First-principles data

HSE06 hybrid DFT run on H_i near the m-HfO2(001)/a-SiO2 interface, 4.7 Å into the monoclinic HfO2 from interface 1, bonded to 1 O at charge +1, bonded to 3 Hf at charge -1 (remark: one site in one model; the H stays a proton, with its electrons on the stack's own atoms; this method missed its lab check) finished: effective correlation energy U_eff at charge state 0 = -2.59 eV
HSE06 hybrid DFT run on one N atom replacing one O atom in amorphous In-Ga-Zn oxide (In:Ga:Zn atomic ratio 1:4:1), at an O site originally bonded to Ga at 1.80 Å, Ga at 1.81 Å, Ga at 2.03 Å (remark: a learned potential made the glass; not checked against measurements, and a related check on crystals missed; a single hole may be bound too weakly; one site in one model; includes a lasting rearrangement of the glass) finished: effective correlation energy U_eff = 0.08 eV
r2SCAN meta-GGA run on interstitial oxygen in low-density amorphous InGaZnO4 (5.53 g/cm³), at a site where it rests at charge 0 as a peroxide ion, with O bonded to Zn at 1.98 Å, In at 2.17 Å, and O bonded to Ga at 1.99 Å, Zn at 2.05 Å, In at 2.57 Å (remark: a learned potential made the glass; not checked against measurements, and a related check on crystals missed; a single hole may be bound too weakly; one site in one model) finished: effective correlation energy U_eff = 0.01 eV
DD-PBE0 run on interstitial O in amorphous In-Ga-Zn oxide (In:Ga:Zn = 1:3:2), at a site where it rests at charge 0 as a peroxide ion, with O bonded to Zn at 2.06 Å, In at 2.16 Å, Zn at 2.17 Å, and O bonded to Zn at 1.94 Å, Zn at 1.99 Å (remark: a learned potential made the glass; not checked against measurements, and a related check on crystals missed; a single hole may be bound too weakly; one site in one model) finished: effective correlation energy U_eff = -0.39 eV
DD-PBE0 run on N on O's site in amorphous In-Ga-Zn oxide (In:Ga:Zn = 4:1:1), at an O site originally bonded to Ga at 1.85 Å, Ga at 1.87 Å, In at 2.13 Å (remark: a learned potential made the glass; not checked against measurements, and a related check on crystals missed; a single hole may be bound too weakly; one site in one model) finished: effective correlation energy U_eff = 0.83 eV
HISS run on C_i near the SiO2/4H-SiC(1-100) interface, 1.1 Å into the amorphous SiO2 from interface 1, bonded to 1 C + 1 O at charge +2, bonded to 1 O + 2 Si at charge -2 (remark: one site in one model; includes a wider rearrangement of the stack; the same calculation in HSE06 missed its lab check) finished: effective correlation energy U_eff at charge state 0 = 0.91 eV
r2SCAN meta-GGA run on an O vacancy near the interface of monoclinic ZrO2(001) on amorphous SiO2, 1.5 Å into the monoclinic ZrO2 from interface 1, at a site bonded to 3 Zr (remark: one site in one model; includes a wider rearrangement of the stack; the same calculation in HSE06 missed its lab check) finished: effective correlation energy U_eff at charge state +1 = 0.64 eV
r2SCAN meta-GGA run on (O2)_i in amorphous In–Ga–Zn–O (In:Ga:Zn = 1:2:1), at a site beside a void where it rests at charge 0 as a triplet O2 molecule, with O bonded to Zn at 2.37 Å, and O bonded to no metal (remark: a learned potential made the glass; not checked against measurements, and a related check on crystals missed; one site in one model; includes a lasting rearrangement of the glass) finished: effective correlation energy U_eff = 0.26 eV
r2SCAN meta-GGA run on SiO2 on Si(001) under 1.5% biaxial tension, Si dangling bond (backed by three Si, a centre of the Pb family) near the interface, 0.9 Å into the Si from interface 1 (remark: one site in one model; the same calculation in HSE06 failed its lab check) finished: effective correlation energy U_eff at charge state 0 = 0.84 eV
HISS run on near-interfacial V_O in an amorphous Al2O3/InGa3Zn2O8 bilayer, both layers amorphous, 2.4 Å into the amorphous InGa3Zn2O8 from interface 1, at a site bonded to 2 Ga + 2 Zn (remark: one site in one model; includes a wider rearrangement of the stack; not converged with the cell's size; a lower structure may be missing; the same calculation in HSE06 missed its lab check) finished: effective correlation energy U_eff at charge state +1 = -0.15 eV
HSE06 hybrid DFT run on one N atom replacing one O atom in amorphous In-Ga-Zn oxide (In:Ga:Zn atomic ratio 5:1:6), at an O site originally bonded to Zn at 2.02 Å, In at 2.14 Å, Zn at 2.24 Å, In at 2.36 Å (remark: a learned potential made the glass; not checked against measurements, and a related check on crystals missed; a single hole may be bound too weakly; one site in one model) finished: effective correlation energy U_eff = -0.54 eV
DD-PBE0 run on N on O's site in amorphous In-Ga-Zn oxide (In:Ga:Zn = 3:2:1), at an O site originally bonded to Ga at 1.97 Å, In at 2.12 Å, In at 2.19 Å, In at 2.22 Å (remark: a learned potential made the glass; not checked against measurements, and a related check on crystals missed; a single hole may be bound too weakly; one site in one model) finished: effective correlation energy U_eff = 0.51 eV
TASK run on O vacancy near the interface of HfO2/SiO2 on Si(001), 2.2 Å into the amorphous SiO2 from interface 1, the upper (001) face of Si against SiO2, at a site bonded to 2 Si (remark: one site in one model; not converged with the cell's size; the same calculation in HSE06 missed its lab check) finished: effective correlation energy U_eff at charge state +1 = 0.66 eV
HISS run on Si dangling bond (backed by one Ge, one O and one Si) near the interface of HfO2/SiO2 on Si0.5Ge0.5(001) strained to Si, 0.6 Å into the Si0.5Ge0.5 from interface 1, the upper (001) face of Si0.5Ge0.5 against SiO2 (remark: one site in one model; the same calculation in HSE06 failed its lab check on Si and SiC) finished: effective correlation energy U_eff at charge state 0 = 1.08 eV
DD-PBE0 run on interstitial O in amorphous In-Ga-Zn oxide (In:Ga:Zn = 2:1:3), at a site where it rests at charge 0 as a peroxide ion, with O bonded to Zn at 1.90 Å, Zn at 2.05 Å, and O bonded to Zn at 2.08 Å, Zn at 2.12 Å, In at 2.14 Å (remark: a learned potential made the glass; not checked against measurements, and a related check on crystals missed; a single hole may be bound too weakly; one site in one model) finished: effective correlation energy U_eff = -0.31 eV
HISS run on interstitial O in amorphous In-Ga-Zn oxide (In:Ga:Zn = 5:1:3), at a site where it rests at charge 0 as a peroxide ion, with O bonded to Ga at 2.03 Å, Zn at 2.14 Å, In at 2.37 Å, and O bonded to Zn at 2.13 Å, Zn at 2.21 Å, In at 2.31 Å (remark: a learned potential made the glass; not checked against measurements, and a related check on crystals missed; a single hole may be bound too weakly; one site in one model) finished: effective correlation energy U_eff = -0.52 eV
r2SCAN meta-GGA run on oxygen interstitial defect in a-Ga-Zn-O, Ga/Zn = 2/1, at a site where it rests at charge 0 as a peroxide ion, with O bonded to Ga at 1.90 Å, Zn at 2.15 Å, Zn at 2.31 Å, and O bonded to Zn at 2.01 Å, Zn at 2.04 Å (remark: a learned potential made the glass; not checked against measurements, and a related check on crystals missed; a single hole may be bound too weakly; one site in one model) finished: effective correlation energy U_eff = 0.21 eV
HISS run on vacant O site near the interface of orthorhombic-phase Hf0.5Zr0.5O2(100) on amorphous SiO2, 5.7 Å into the amorphous SiO2 from interface 1, at a site bonded to 2 Si (remark: one site in one model; includes a wider rearrangement of the stack; not converged with the cell's size; the same calculation in HSE06 missed its lab check) finished: effective correlation energy U_eff at charge state +1 = -0.32 eV
DD-PBE0 run on N on O's site in amorphous In-Ga-Zn oxide (In:Ga:Zn = 3:1:2), at an O site originally bonded to In at 2.10 Å, In at 2.18 Å, In at 2.21 Å, In at 2.27 Å (remark: a learned potential made the glass; not checked against measurements, and a related check on crystals missed; a single hole may be bound too weakly; one site in one model; includes a lasting rearrangement of the glass) finished: effective correlation energy U_eff = -0.30 eV
TASK run on missing N atom near the interface of a Si3N4 film on Si(111), 4.2 Å into the amorphous Si3N4 from interface 2, at a site bonded to 3 Si (remark: one site in one model; includes a wider rearrangement of the stack; not converged with the cell's size; the same calculation in HSE06 missed its lab check) finished: effective correlation energy U_eff at charge state 0 = 0.92 eV
HSE06 (relaxed in HSE06) run on oxygen interstitial defect in amorphous In-Ga-Zn oxide of metal composition In:Ga:Zn = 3:1:1, at a site where it rests at charge 0 as a peroxide ion, with O bonded to Zn at 1.97 Å, Ga at 2.04 Å, and O bonded to In at 2.09 Å, In at 2.19 Å (remark: a learned potential made the glass; not checked against measurements, and a related check on crystals missed; one site in one model) finished: effective correlation energy U_eff = -1.46 eV
HISS run on V_N defect in the interface region of Al2O3 on GaN(0001), 3.5 Å into the GaN from interface 2, the N face, (000-1), of GaN against Al2O3, at a site bonded to 4 Ga (remark: one site in one model; the same calculation in HSE06 missed its lab check) finished: effective correlation energy U_eff at charge state +1 = 2.59 eV, effective correlation energy U_eff at charge state 0 = -0.06 eV
TASK run on V_O defect in the interface region of Al2O3 on Al0.25Ga0.75N(0001), 0.8 Å into the amorphous Al2O3 from interface 1, the Ga face, (0001), of Al0.25Ga0.75N against Al2O3, at a site bonded to 2 Al + 1 Ga (remark: one site in one model; a nearby site is lower; a lower state of another sort isn't counted; a lower structure may be missing; the same calculation in HSE06 missed its lab check) finished: effective correlation energy U_eff at charge state +1 = -0.13 eV
r2SCAN meta-GGA run on hole-induced peroxide defect (self-trapped holes, net charge +2) in amorphous In-Ga-Zn oxide of atomic ratio In:Ga:Zn = 1:1:4, on atoms within a few Å of an O site at the top of the valence band, originally bonded to Zn at 1.87 Å, Zn at 1.94 Å, Zn at 1.96 Å (remark: a learned potential made the glass; not checked against measurements, and a related check on crystals missed; a single hole may be bound too weakly; one site in one model; a lower form of another sort isn't counted; the holes would rather be in the valence band) finished: effective correlation energy U_eff = -0.91 eV